rhombohedral GaInZnO4 in R3m, #160, Er dopant on a Ga site, chemical potentials referenced to the elemental phases
functional: r2SCAN with HSE06 band edges
remark: the guest's 4f shell is frozen; not checked against measurements
formation energy with the Fermi level at midgap: -3.16 eV
preferred defect charge q with the electron chemical potential at mid-gap: 0.00 e

tetragonal GeSi3 in P-4m2, #115, La dopant on a Ge site, ordered compound, μ_i set to the pure elements
functional: rev-vdW-DF2 with HSE06 band edges
remark: not converged with the cell's size; not checked against measurements
formation energy with the Fermi level at midgap: 2.23 eV
preferred defect charge q with the electron chemical potential at mid-gap: -1 e

hexagonal CdS, In dopant on a Cd site, chemical potentials referenced to the elemental phases
functional: r2SCAN+rVV10 with HSE06 band edges
remark: not checked against measurements
formation energy with the Fermi level at midgap: -0.38 eV
preferred defect charge q with the electron chemical potential at mid-gap: 1 e

anatase TiO2 in I41/amd, Hf on Ti's site, with the pure elements as reservoirs
functional: HSE06
remark: a hybrid suits this metal reservoir poorly; not checked against measurements
formation energy with the Fermi level at midgap: -0.95 eV
preferred defect charge q with the electron chemical potential at mid-gap: 0.00 e
formation energy at the VBM for charge state 0: -0.95 eV

monoclinic HfO2 in P21/c, #14, interstitial Ni, chemical potentials referenced to the elemental phases
functional: r2SCAN with HSE06 band edges
remark: a lower state may be missing; not checked against measurements
formation energy with the Fermi level at midgap: 2.12 eV
preferred defect charge q with the electron chemical potential at mid-gap: 1 e

4H-SiC in P63mc, #186, N dopant on a C site, 2b site, 4 Si neighbours, mean distance 1.88 Å, μ_i = μ_i(elemental phase)
functional: rev-vdW-DF2 with HSE06 band edges
remark: not checked against measurements
formation energy with the Fermi level at midgap: -1.26 eV
preferred defect charge q with the electron chemical potential at mid-gap: 1 e

rhombohedral NbLiO3 in R3c, #161, interstitial Cu, chemical potentials referenced to the elemental phases
functional: rev-vdW-DF2 with HSE06 band edges
remark: a lower state may be missing; the guest may have taken a host atom's site; not checked against measurements
formation energy with the Fermi level at midgap: 1.04 eV
preferred defect charge q with the electron chemical potential at mid-gap: 2 e

h-BN in P63/mmc, #194, Fe dopant on a B site, chemical potentials referenced to the elemental phases
functional: r2SCAN+rVV10 with HSE06 band edges
remark: not converged with the cell's size; not checked against measurements
formation energy with the Fermi level at midgap: 5.92 eV
preferred defect charge q with the electron chemical potential at mid-gap: 0.00 e

ZrO2 in P42/nmc, C on O's site, with the pure elements as reservoirs
functional: rev-vdW-DF2 with HSE06 band edges
remark: an unsure finite-size correction; not checked against measurements
formation energy with the Fermi level at midgap: 5.64 eV
preferred defect charge q with the electron chemical potential at mid-gap: 6 e

InSb, Cl dopant on a Sb site, chemical potentials referenced to the elemental phases
functional: HSE06
remark: an unsure finite-size correction; not checked against measurements
formation energy with the Fermi level at midgap: -0.25 eV
preferred defect charge q with the electron chemical potential at mid-gap: 2 e
formation energy at the VBM for charge state +2: -0.61 eV

diamond-cubic Ge in Fd-3m, interstitial Cl, with the pure elements as reservoirs
functional: r2SCAN with HSE06 band edges
remark: an unsure finite-size correction; a lower state may be missing; not checked against measurements
formation energy with the Fermi level at midgap: 1.90 eV
preferred defect charge q with the electron chemical potential at mid-gap: 1 e

alpha-Al2O3 in R-3c, #167, interstitial Si, chemical potentials referenced to the elemental phases
functional: r2SCAN with HSE06 band edges
remark: a lower state may be missing; an unsure finite-size correction; not checked against measurements
formation energy with the Fermi level at midgap: 6.37 eV
preferred defect charge q with the electron chemical potential at mid-gap: 3 e